Simulation summary

rhombohedral CsErS<sub>2</sub> in R-3m by Hartree-Fock → magnetic moment per atom 0.75 μB/atom
Ra2LaOsO6 in Fm-3m, +2% biaxial strain in the (001) plane by DFT (r2SCAN) → magnetic moment per atom 0.30 μB/atom
trigonal MnNb<sub>2</sub>S<sub>4</sub>Se<sub>2</sub> in P3m1, ferromagnetic (0001) sheets with alternating magnetization by rVV10 → magnetic moment per atom 0.00 μB/atom
rhombohedral FeCoPt<sub>5</sub> in R3m, uniaxially strained by +1.5% along [0001] by DFT (PBEsol) → magnetic moment per atom 0.89 μB/atom